DFT results

NbVMo6 in Amm2; r2SCAN; shear modulus 111 GPa; Young's modulus 290 GPa; Poisson ratio 0.31; density 9.59 g/cm³; hydrostatic bulk modulus 252 GPa; universal anisotropy index 0.40
Tl2HgZn2I6 in #2; r²SCAN+rVV10; field gradient Vzz (Tl) -7.89 ×10²¹ V/m²; field gradient's asymmetry (Tl) 0.93; field gradient Vzz (Zn) -4.07 ×10²¹ V/m²; field gradient's asymmetry (Zn) 0.77; quadrupole coupling size (Zn) 12.0 MHz; highest NQR line (Zn) 3.30 MHz
Mn2RhIr9 in #123, 193Ir Mössbauer spectrum; r2SCAN; mean isomer shift against Ir metal 0.37 mm/s
KNaCuBr3 in #11; r²SCAN+rVV10; electron density of states mass 0.46 m_e; effective density of conduction states at 300 K 7.9e+18 per cm³; distance to the next conduction band 1.65 eV; hole mass 5.3 m_e; hole density of states mass 9.2 m_e; effective density of valence states at 300 K 6.9e+20 per cm³
Na2USe4 in Cmmm; r²SCAN+rVV10; mean electron effective mass 3.30 m_e
SrLaMnTaO6 in #7; HSE06; calculated least direct gap 4.11 eV; calculated band gap with spin-orbit coupling 4.07 eV
Ga2SnBr6 in #146; r²SCAN+rVV10; electron density of states mass 0.85 m_e; effective density of conduction states at 300 K 2e+19 per cm³; distance to the next conduction band 0.32 eV; hole mass 1.1 m_e; hole density of states mass 1.4 m_e; effective density of valence states at 300 K 4.3e+19 per cm³
Ca(ClO2)2 in #68; r²SCAN+rVV10; electron mass within layers 0.64 m_e; electron density of states mass 0.77 m_e; effective density of conduction states at 300 K 1.7e+19 per cm³; distance to the next conduction band 0.77 eV; hole mass 3.9 m_e; hole mass within layers 4.2 m_e